Computed values

Na$_{2}$PtH$_{6}$ in #225 was studied in r2SCAN+rVV10, where its shear modulus G equals 18.7 GPa and its E equals 45.8 GPa.

ordered RbTa$_{0.5}$Nb$_{0.5}$N$_{2}$ in #82 was studied in r2SCAN+rVV10, where its average volume per atom equals 19.3 Å3/atom.